PBE+D3(BJ) gives copper monoselenide (CuSe) [Pmmn, no. 59] a unit-cell parameter a of 2.825 Å, a length of lattice vector b of 3.924 Å, a cell length c of 6.303 Å, a mass density of 6.775 g/cm3, an average nearest-neighbor distance of 2.408 Å and an average layer spacing d_avg of 6.303 Å. In experiments on CuSe (klockmannite, P63/mmc), the density is 5.99 g/cm³ (natural mineral).
PET-OMAD-S (machine-learned potential) predicts that Sb4Se3Te3 [P-1] has a volume of 29 Å³ per atom.